With r2SCAN+U, we obtain for HO7P2V (space group No. 4) a saturation magnetisation μ_0M_s of 0.18 T.

Calculations on ScAu4Zn2Al (space group R-3m) with DFT-r2SCAN yield an electronic density of states at the Fermi level N(EF) of 0.34 per eV per atom.

With DFT-r2SCAN, we obtain for Bi2HfMgO6 (space group No. 146) a theoretical direct gap Eg,dir with spin-orbit coupling included of 3.20 eV.

With DFT-r2SCAN, we obtain for Al2SiU (space group No. 123) an ε″ (interband, 0.5 eV) of 42, an ε″ (interband, 0.75 eV) of 36, an ε″ (interband, 1 eV) of 41, an ε″ (interband, 1.25 eV) of 36, an ε″ (interband, 1.5 eV) of 27 and an ε″ (interband, 2 eV) of 21.

Calculations on Ag2BaF4 (space group No. 88) with DFT-r2SCAN yield an E_f of -2.41 eV/atom.

Calculations on SrCaYRuO6 (space group Pc) with DFT-r2SCAN yield an energy separation to the next valence band of the same spin of 0.00 eV.

With DFT-r2SCAN, we obtain for PtSi3Y2 (space group No. 191) an electronic density of states at the Fermi level N(EF) of 0.36 per eV per atom.

Calculations on CsFHI (space group No. 8) with r2SCAN+rVV10 shifted to the HSE06 gap yield a static index of refraction (electronic only) of 1.68, a high-frequency dielectric constant of 2.84, a n at 589 nm of 1.71, a long-wavelength birefringence of 0.086, a refractive-index anisotropy at 589 nm of 0.092 and a Vd of 32.

With r2SCAN+U, we obtain for V2O3 (space group P1) a V 3d PDOS per atom integrated over occupied states of 3.1, an occupied V 3d band centre relative to the VBM of -2.54 eV, an O 2p PDOS per atom integrated over occupied states of 5.0 and an occupied O 2p band centre relative to the VBM of -4.66 eV.

Calculations on KB3H8 (space group Cmcm) with r2SCAN shifted to the HSE06 gap yield a static index of refraction (electronic only) of 1.61, a high-frequency dielectric constant of 2.60, a n at 589 nm of 1.63, a long-wavelength birefringence of 0.088, a refractive-index anisotropy at 589 nm of 0.095 and a Vd of 48.

With DFT-r2SCAN, we obtain for Ti6Sn2As (space group P-62m) a Ti 3d PDOS per atom integrated over occupied states of 3.0, an occupied Ti 3d band center relative to the Fermi level of -1.47 eV, a Sn 5s PDOS per atom integrated over occupied states of 1.4, an occupied Sn 5s band center relative to the Fermi level of -8.17 eV, a Sn 5p PDOS per atom integrated over occupied states of 3.2 and an occupied Sn 5p band center relative to the Fermi level of -2.93 eV.

Calculations on tetragonal YOF (space group P4/nmm) with DFT-r2SCAN yield a NN Y–F separation of 2.21 Å and a NN Y–O separation of 2.22 Å.

With DFT-r2SCAN, we obtain for CdLu2S4 thiospinel a ηQ(S) of 0.00, an absolute value of eQV_zz/h at the sulfur nucleus of 9.00 MHz and a max. NQR freq. (S) of 4.50 MHz.

Calculations on CsF6Fe2 (space group No. 12) with r2SCAN+U yield a Vzz(Cs) of 0.69 ×10²¹ V/m², a ηQ(Cs) of 0.96, an absolute value of eQV_zz/h at the cesium nucleus of 0.057 MHz and a max. NQR freq. (Cs) of 0.011 MHz.

Calculations on Sc2RuGa (space group P4/mmm) with DFT-r2SCAN yield a Ga 4p PDOS per atom integrated over occupied states of 2.5 and an occupied Ga 4p band center relative to the Fermi level of -2.33 eV.

Calculations on CoLaZn (space group No. 189) with DFT-r2SCAN yield an avg. Bader charge (La) of 1.19 e, an avg. Bader charge (Co) of -0.80 e and an avg. Bader charge (Zn) of -0.39 e.